Simulation summary

Cd2SSe in Pmmn, (100) surface, 9.7 Å film | DFT (PBEsol) | surface energy: 0.7 J/m²
Ni2Si in Fm-3m, No. 225, (1 1 1) facet, 12.1 Å thin film | hybrid DFT (HSE06) (remark: doubtful: it includes the strain energy of another functional's geometry) | surface energy: 1.2 J/m²
Ti2TaMn3 in P4/mmm, No. 123, (1 1 0) facet, 6.3 Å thin film | SevenNet-0 (machine-learned potential) | surface energy: 2.6 J/m²
Ga2Si2O7 in C2/m, No. 12, (1 1 0) facet, 9.7 Å thin film | hybrid DFT (HSE06) | surface energy: 0.5 J/m²
EuHgPb in P6_3mc, No. 186, (10-10) facet, 8.6 Å thin film | DFT (PBEsol) | surface energy: 0.9 J/m²
In2Sn5 in Immm, No. 71, (0 1 0) facet, 11.2 Å thin film | DFT (r2SCAN) | surface energy: 0.3 J/m²
Y2GeSb in Cmcm, (001) surface, 6.1 Å film | DFT (PBEsol) | surface energy: 1.2 J/m²
beta1-K2UF6, (10-10) facet, 22.7 Å thin film | hybrid DFT (HSE06) (remark: doubtful: it includes the strain energy of another functional's geometry) | surface energy: 0.3 J/m²
LaZrSi in P4/nmm, (100) surface, 4.3 Å film | hybrid DFT (HSE06) (remark: doubtful: it includes the strain energy of another functional's geometry) | surface energy: 1.2 J/m²
K4OBr2 in I4/mmm, (100) surface, 7.7 Å film | hybrid DFT (HSE06) | surface energy: 0.2 J/m²
CaAuCuGe2 in I-4m2, No. 119, (1 0 0) facet, 6.3 Å thin film | DFT (PBEsol) | surface energy: 1.0 J/m²
TaRh2Zn in I4/mmm, (100) surface, 4.1 Å film | DFT (r2SCAN) | surface energy: 2.3 J/m²
Zr3Cr2N5 in C2/m, No. 12, (1 0 0) facet, 13.1 Å thin film | PET-OMat-S (machine-learned potential) | surface energy: 1.8 J/m²
InTiF5 in Imm2, No. 44, (0 1 0) facet, 13.4 Å thin film | hybrid DFT (HSE06) (remark: doubtful: it includes the strain energy of another functional's geometry) | surface energy: 0.1 J/m²
Ti5Ru6As in Immm, No. 71, (0 0 1) facet, 19.3 Å thin film | hybrid DFT (HSE06) (remark: doubtful: it includes the strain energy of another functional's geometry) | surface energy: 3.0 J/m²
Y4CuIn in P21/m, (010) surface, 7.0 Å film | hybrid DFT (HSE06) (remark: doubtful: it includes the strain energy of another functional's geometry) | surface energy: 1.1 J/m²
YCuPb in P6_3mc, No. 186, (10-10) facet, 15.8 Å thin film | PET-OMAD-S (machine-learned potential) | surface energy: 1.4 J/m²
Sc5RuPd4 in P4/mmm, No. 123, (1 1 0) facet, 4.6 Å thin film | DFT (PBEsol) | surface energy: 1.5 J/m²
MgZrSn in P4/nmm, No. 129, (0 0 1) facet, 7.8 Å thin film | MACE-MPA-0 (machine-learned potential) | surface energy: 1.1 J/m²
TiNi2Cu in Pmmn, (100) surface, 8.3 Å film | r²SCAN+rVV10 | surface energy: 2.4 J/m²
YB2C2 in I4/mcm, (101) surface, 12.7 Å film | DFT (PBEsol) | surface energy: 1.8 J/m²
ZrRu2Si2 in I4/mmm, (100) surface, 6.1 Å film | HISS (remark: doubtful: it includes the strain energy of another functional's geometry) | surface energy: 2.8 J/m²
Heusler NbCo2Al in Fm-3m, No. 225, (1 1 0) facet, 8.3 Å thin film | HSE12s (remark: doubtful: it includes the strain energy of another functional's geometry) | surface energy: 2.6 J/m²
VCo4Al5 in P4/mmm, No. 123, (1 1 0) facet, 4.0 Å thin film | SevenNet-0 (machine-learned potential) | surface energy: 2.2 J/m²